Computed values

1. α-quartz germanium dioxide, P_Ge–Al_Ge complex, charge +1, spin 1/2, about C1 symmetry, nucleus: P with 4 O at 1.52 to 1.55 Å, part of the defect, 4.12 Å from the atom with the most spin: hybrid DFT (HSE06) (remark: HSE06, which gave the structure, may spread the hole too far) site spin magnetisation (Voronoi-cell integration) 0.000 electrons